Crystal & Symmetry & Case & Theory & Remark & Result \\
\hline
Co3Al2Ge2 & Immm & on the lattice of Co3Ga2Ge2 & PBEsol+DMFT & - & maximum PM-phase persistent d-shell moment 0.207 μB; largest instantaneous d-shell moment m$_{inst}$ 1.351 μB; mass enhancement m*/m 1.343 \\
ordered Si$_{0.5}$Ge$_{0.5}$ & Pmma & (010) plane strained biaxially by +4.5% & GFN1-xTB (tight binding) & - & total energy per atom referenced to zero strain 39.00 meV/atom; average of the two in-plane principal stresses (tension taken as positive) 5.527 GPa \\
AgCu$_{2}$Mo & P4/mmm & using the MoPt$_{2}$Ag cell parameters & DFT (r2SCAN) & doubtful & unscreened plasma frequency along c 3.474 eV \\
C$_{2}$BiO$_{3}$ & C2/m & - & evGW0@r²SCAN & - & computed band gap 4.37 eV \\
SrAg$_{4}$P$_{2}$ & R$\bar{3}$m & - & HISS & - & elastic constant C$_{44}$ 25.71 GPa; Poisson's ratio from the Hill-averaged bulk and shear moduli 0.320; polycrystalline longitudinal sound velocity 3.983 km/s; polycrystalline shear wave velocity 2.050 km/s; elastic-constant Debye temperature T$_{D}$ 252.1 K \\
MgBaAsH & P4/nmm & - & DFT (LDA) & - & cell volume per atom 21.6 Å3/atom \\
Au$_{2}$LaGe$_{2}$ & I4/mmm & - & hybrid DFT (HSE06) & - & formation energy from the elements -0.66 eV/atom \\
barium hexafluoropalladate(IV) & Fm$\bar{3}$m & - & DFT (PBEsol) & - & formation energy from the elements -2.34 eV/atom \\
BaLaKF$_{6}$ & P$\bar{6}$ & using the KLaPbF$_{6}$ cell parameters & DFT (PBEsol) & - & mean nearest-neighbor separation 2.460 Å; average of the 9 shortest interatomic distances from the Ba site 2.647 Å \\
CaMgIn & P4/nmm & at 2 GPa & DFT (r2SCAN) & - & wavenumber of the lowest-lying optical phonon at the Brillouin zone centre (negative if imaginary) 76.62 cm^-1 \\
YAg$_{2}$RbCl$_{6}$ & R$\bar{3}$ & - & LDA (VWN) & - & computed band gap 2.88 eV \\
NiIrFe & I4mm & - & LDA (VWN) & - & average DOS within approximately ±0.2 eV of the Fermi level 1.364 states/eV per atom; Fermi-surface average of v$_{F}$ 2.971 10⁵ m/s; spin polarisation of the electronic states near the Fermi level 6.54 %; largest on-site spin moment 2.020 μB \\
Co$_{2}$CuAgO$_{4}$ & P$\bar{6}$m2 & - & SCAN+rVV10 & - & average electron effective mass 0.74 m0 \\
CuAg & Pm$\bar{3}$m & using the PdCu cell parameters & vdW-DF3-opt2 & - & average DOS within approximately ±0.2 eV of the Fermi level 0.289 states/eV per atom \\
IrMoWTi & F$\bar{4}$3m & - & DFT (PBEsol) & - & formation energy from the elements -0.32 eV/atom \\
C$_{3}$H$_{12}$GaN & R3m & - & vdW-DF-cx & doubtful: it includes the strain energy of another functional's geometry & formation energy from the elements -0.08 eV/atom \\
WHfSi2 & Imm2 & - & DFT (PBEsol) & - & cell volume per atom 15.8 Å3/atom \\
GaAgPt$_{2}$ & P4/mmm & - & DFT (r2SCAN) & - & formation energy from the elements -0.43 eV/atom \\
SrMnSnSb & Cmcm & - & DFT (PBEsol) & - & computed band gap 0.00 eV \\
ordered Al$_{0.5}$Ga$_{0.5}$P$_{0.75}$As$_{0.25}$ & P3m1 & - & DFT (PBEsol) & without LO-TO splitting & maximum zone-center phonon frequency (no LO-TO splitting) 439 cm^-1 \\
antiperovskite InLa$_{3}$O & Pm$\bar{3}$m & under an applied pressure of 1.5 GPa & r²SCAN+SOC & - & average DOS within approximately ±0.2 eV of the Fermi level 0.575 states/eV per atom \\
CsBa2O6At & R-3 & - & BEEF-vdW & - & wavenumber of the lowest-lying optical phonon at the Brillouin zone centre (negative if imaginary) 64.68 cm^-1 \\
Rh$_{2}$CuNb$_{3}$ & C2/m & - & PET-OMat-S (machine-learned potential) & - & Voigt–Reuss–Hill shear modulus 57.64 GPa; aggregate Young's modulus Y (VRH) 157.5 GPa; highest zone-center phonon frequency of the computed cell 252.6 cm^-1; alloy formation enthalpy from the P2/m parent compounds NbRh and NbCu -12.78 meV/atom; Poisson's ratio from the Hill-averaged bulk and shear moduli 0.367; polycrystalline longitudinal sound velocity 5.327 km/s \\
Hg3ZnSTe3 & R3m & - & DFT (PBEsol) & - & formation energy from the elements -0.21 eV/atom \\